First-principles data

scalar-relativistic r2SCAN run on an isolated pair of neutral Al and K atoms, lowest electronic state found, relative to the separate atoms (remark: not checked against measurements) finished: interatomic potential at 0.4 Å = 1164.2 eV, interatomic potential at 0.45 Å = 844.1 eV, interatomic potential at 0.5 Å = 624.1 eV, interatomic potential at 0.6 Å = 365.9 eV, interatomic potential at 0.7 Å = 233.5 eV, interatomic potential at 0.8 Å = 159.5 eV